{"compound": "double perovskite Ba2CdWO6", "space_group": "Fm-3m", "method": "r²SCAN", "maximum oxygen nuclear quadrupole resonance (NQR) frequency [MHz]": 0.452}